DFT results

With DFT-r2SCAN, we obtain for CrPd2Cu(100) (space group P4/mmm) an E_surf of 1.7 J/m^2.

Calculations on Cs2NaBiCl6 (space group Fm-3m) with r2SCAN+rVV10 yield a bulk modulus K of 24 GPa.

Calculations on Na2BaSnS4 (space group I-42m) with DFT-r2SCAN yield a calculated density of 3.35 g/cm³, a formation energy with respect to competing phases of 8 meV atom⁻¹ and a cohesive energy of the solid of 3.81 eV/atom. In experiments on Na2BaSnS4 (tetragonal, I-42d), the density is 3.498 g/cm³ (single crystal, calculated from X-ray cell).

With HSE06+D3, we obtain for La3Sc5O12 (space group Ia-3d) a calculated band gap of 5.2 eV.